Calculated properties

| Crystal | Space group | Case | Method | Remark | Result |
|---|---|---|---|---|---|
| Cl adsorbed on clean GaN(101̄0), coverage 8.1 nm⁻² | - | periodic surface cell, 0.99 nm² in area | r2SCAN+rVV10 | a rebuilt layer, which a real surface needn't reach | shift of the vacuum level from the unmodified surface (against the potential deep in the slab) 2.05 eV |
| As-substituted InGaZnO₄ (R3m, 11.1% of the Zn sublattice, 1.4×10²¹ cm⁻³) | - | Ga/Zn layered crystal (distinct Ga and Zn layers), neutral dopant superlattice, pristine r2SCAN lattice constants, dopant site symmetry 1, without spin-orbit coupling | LAK on r2SCAN geometries | the same calculation in HSE06 missed its lab check; another form is close in energy, and other methods may prefer it | optical effective mass along c (undoped host with as many electrons in rigid bands) 0.518 m_e; optical effective mass perpendicular to c (undoped host with as many electrons in rigid bands) 0.444 m_e |
| RuTi | Pm3̄m | vacancy-mediated migration of chromium, Ti-site species + V_Ti pair, chemical-potential range cut off by elemental precipitation or spontaneous vacancies, stability against other compounds not imposed | r2SCAN meta-GGA | this method missed its lab check; an upper bound; diffusion in real samples may be far faster | activation energy of diffusion with equilibrium vacancies (Ru-rich) 4.76 eV; activation energy of diffusion with equilibrium vacancies (Ti-rich) 6.46 eV |
| gaseous Zn(OtBu) | - | name: (tert-butoxo)zinc | G0W0@ωB97X-D3(BJ)//ωB97X-D3(BJ) | not checked against measurements | binding energy of occupied level 19 (counted from the highest, with levels of like energy grouped) 29.4 eV |